Simulation summary

With PBEsol, we obtain for a neutral Mg monovacancy (V_{Mg}) (8-fold site) in Mg6 Sr2 Zn3 [P31m, trigonal] (supercell size: 33 atoms) an electronic density of states near the Fermi level (within about 0.4 eV) of 0.614 states/eV per atom.

Calculations on SrTiPt2Al [I-4m2] with HSE06 yield an electronic density of states near the Fermi level (within about 0.4 eV) of 0.698 states/eV per atom.